DFT results

the gas-phase reaction MnCp(CO)2(thf) → MnCp(CO)(thf) + CO, thf: tetrahydrofuran by a collision-limit estimate on ωB97M-V//PBE0-D3(BJ) (remark: not checked against measurements; unsure, as CCSD(T) disagrees; a ground state's spin is unsure) → log10 k∞ (s⁻¹), upper bound, 200 °C 7.3, log10 k∞ (s⁻¹), upper bound, 300 °C 9.7, log10 k∞ (s⁻¹), upper bound, 400 °C 11.3
the gas-phase reaction V(OiPr)4 + H2O → V(OH)(OiPr)3 + iPrOH by ωB97M(2)//PBE0-D3(BJ) (remark: not checked against measurements; the saddle lies below the separated products; the barrier from the reactants' complex may be much higher) → single-step enthalpy barrier at 298 K from separated reactants 15.5 kJ mol⁻¹
zirconium impurity occupying the titanium site at a head-to-tail 90° domain wall parallel to (101) in the tetragonal phase of PbTiO3, q = 0, defect site (0.5, 0.5, 0.5) in the nonpolar parent cell, 89 Å² of wall per defect by LDA on r²SCAN+rVV10 geometries (remark: not checked against measurements) → trapping energy of the defect at the domain wall, positive if attractive 0.138 eV, absolute energy difference between the two domains 0.007 eV
bare a-InGaZnO4 surface, N atom (bonded to 2 C and Hf) of intact adsorbed Hf(NMe2)4, adsorbed at an areal density of 0.86/nm² by r²SCAN on r²SCAN+rVV10 geometries (remark: one small patch, and a learned potential made the glass; partly dissociated, with a bond stretched by over 18%) → N Bader charge (ground state) -1.29 e, net Bader charge of the core-ionized nitrogen atom, core-hole charge included -1.20 e, extra electrons in the adsorbate's Bader volumes with the core hole relative to the ground state (overestimate of charge transfer) 0.24
solid Ga(py)Cl3, molecular crystal, space group P21/c, Z = 4 in the primitive cell by PBE0-D4//rev-vdW-DF2 (remark: the same calculation in rev-vdW-DF2 missed its lab check on differences between like compounds) → sublimation energy at 0 K without ZPE 120.0 kJ mol⁻¹, subl. enthalpy (298 K, ΔE_static − 2RT approximation) 115.0 kJ mol⁻¹, DFT-D4 dispersion term in the electronic sublimation energy 90.2 kJ mol⁻¹
dimerized Si(100) slab (2×1 reconstruction, one terminal H per dimer atom), band of the rock of CH3 bonded to N (the 3rd highest in wavenumber of 3 such; 4 modes per cell) at the reacting site after the step Si-H* + HfCp(NMe2)3 → Si-Hf(C5H5)(NMe2)2* + HNMe2, computational cell 1.2 nm² in area by PBEsol (remark: the product may have lower forms) → intensity-weighted mean harmonic frequency 1033 1/cm
RhSi in Pnma, (111) surface, outer planes as cut: Rh/Si2/Rh/Si at depths of 0.0/0.1/0.3/0.4 Å, axes: 5.6 × 3.1 × 6.4 Å by RPBE//rev-vdW-DF2 (remark: not checked against measurements) → work function Φ 4.7 eV
Cl substituting for Co at the Σ9 (221)[1-10] symmetric tilt grain boundary in fluorite CoSi2, solute coverage of one atom per 1.27 nm² by RPBE (remark: not checked against measurements) → Rice-Wang change in cleavage work per impurity atom (negative when embrittling), impurity left in place on cleavage -3.93 eV